## TaFeRu2 [Fm-3m]
r²SCAN results
remark: metallic, and in good metals electrons carry most of the heat
electronic contribution to the thermal conductivity (WF law, PBEsol, 300 K): 46 W/mK
ratio of bulk to shear moduli (K/G): 2.08
vl: 5.76 km/s
sound velocity vT (shear mode): 3.12 km/s
average speed of sound: 3.48 km/s
Debye temp.: 425 K
amorphous limit of the lattice thermal conductivity: 1.1 W/mK

## NaBaNbS4 [#14]
r2SCAN+rVV10 results
first-neighbor distance r(Nb–S): 2.26 angstrom
first-neighbor distance r(Na–S): 2.87 angstrom
first-neighbor distance r(Ba–S): 3.14 angstrom

## HfVO4 [#13]
r2SCAN+U shifted to the HSE06 gap results
index of refraction for b-polarized light (589 nm): 2.27
RI at 589 nm (12° from the c axis): 2.28
n (λ = 589 nm, E at 18° to a): 2.42

## C4H14N2O6P2Zn2 [#14]
r2SCAN+rVV10 results
2p orbital population per N atom (occupied states): 4.1
DOS-weighted average of E − E_VBM over occupied N 2p states: -4.61 eV
1s orbital population per H atom (occupied states): 0.7
DOS-weighted average of E − E_VBM over occupied H 1s states: -4.44 eV
3d orbital population per Zn atom (occupied states): 9.9
DOS-weighted average of E − E_VBM over occupied Zn 3d states: -3.86 eV

## CaPdPtAl2 [#129]
r²SCAN results
ρλ figure of merit along the worst transport axis: 21.8 ×10⁻¹⁶ Ω m²

## A15 Mo3Sn
r²SCAN results
Re εr at 633 nm wavelength: 9.8
ε2 at 633 nm: 33

## InAlTe3 [#9]
r2SCAN+rVV10 shifted to the HSE06 gap results
long-wavelength index of refraction: 2.88
ion-clamped dielectric constant: 8.27
optical constant n at 589 nm: 3.63
long-wavelength birefringence: 0.095
birefringence Δn at 589 nm: 0.722
direct absorption edge (α = 1 μm⁻¹): 1.94 eV

## BaNi3S3 [P63/m]
HSE results
calculated E_gap: 0.00 eV